N diffusion along the coincidence interface of Ru(0001) with O-terminated α-quartz SiO2(0001) (periodic interface cell with 13:4 surface cells, 13.9° between the lattices, SiO2 strain -0.9% × -0.9%) was studied in PBEsol (remark: the same calculation in r2SCAN missed its lab check; an idealized interface), where its energy of the substitutional N above the most stable state of N there equals 1.22 eV.